{"formula": "MgZrRh", "sg": "Pnma", "case": "Pd substituting for Rh, 1 in 8", "xc": "r2SCAN meta-GGA", "unit-cell edge length a [Å]": 5.659, "b [Å]": 4.733, "c [Å]": 8.198, "average distance from the dopant site to its 8 nearest neighbors [Å]": 2.852, "relative change in volume per atom [%]": 0.735}
{"formula": "B2 WMo", "sg": "Pm-3m, cubic", "xc": "r2SCAN meta-GGA", "unit-cell edge length a [Å]": 3.163}